First-principles data

At the r2SCAN meta-GGA level, tetragonal La2MnIrN4 (#123) shows a ΔEf of -0.94 eV/atom.

According to r2SCAN meta-GGA, ErFe3N4 (Cm) has an average volume per atom of 11.8 A^3/atom.

According to r2SCAN meta-GGA, trigonal Ti5Cr4 (#164) has a largest atomic magnetic moment of 2.51 μB, a saturation magnetisation μ_0M_s of 0.00 T, an absolute DOS spin polarization at EF of 0.00 % and an energy by which FM order is favored over the best competing order of -73 meV per magnetic atom.

According to r²SCAN+rVV10, hexagonal Rb2BeC17 (#189) has a density of 2.30 g cm⁻³, an energy above the lowest-energy combination of other phases of 163 meV per atom and an atomisation energy per atom of 6.74 eV/atom.

At the r²SCAN+U level, monoclinic NaCr2Tc4O5F13 (#5) shows a shear modulus of elasticity of 41 GPa and an E-modulus of 97 GPa.

According to r2SCAN meta-GGA, tetragonal Sc2TiAl (#123) (remark: the magnetic order is undecided) has a largest atomic magnetic moment of 1.35 μB, a saturation magnetisation μ_0M_s of 0.36 T, an absolute DOS spin polarization at EF of 15 % and an energy by which FM order is favored over the best competing order of 2 meV per magnetic atom.

According to r²SCAN+rVV10, AlGeSe (P2/m) has an average volume per atom of 24.6 A^3/atom.

According to r2SCAN meta-GGA, the (111) face of cubic plumbous bromide (PbBr2) (#225) has a γ_surf of 0.15 J/m².

At the r2SCAN meta-GGA level, tetragonal PmUSn3 (#123) shows an average volume per atom of 29.4 A^3/atom.

At the r²SCAN+rVV10 level, monoclinic Co3In2P4 (#14) shows a ΔEf of -0.36 eV/atom.

At the r2SCAN meta-GGA level, Cr2PoTe2 (P-1) shows a density of 7.10 g cm⁻³, an atomisation energy per atom of 3.11 eV/atom and a density of states at the Fermi energy of 0.252 per eV per atom.

At the r²SCAN+rVV10 level, orthorhombic Cs3RbPb2Sn2 (#73) shows a ΔEf of -0.40 eV/atom.

At the r2SCAN meta-GGA level, orthorhombic Zn2GaMoN4 (#31) shows a ΔEf of -0.33 eV/atom.

At the r2SCAN meta-GGA level, cubic YbS2 (#205) shows a density of 5.64 g cm⁻³, an energy above the lowest-energy combination of other phases of 195 meV per atom and an atomisation energy per atom of 4.19 eV/atom.

At the r²SCAN+rVV10 level, PdTeO4 (P2/m) shows an average volume per atom of 13.0 A^3/atom.

At the r²SCAN+rVV10 level, tetragonal Mo2SiO7 (#127) shows an average volume per atom of 11.9 A^3/atom.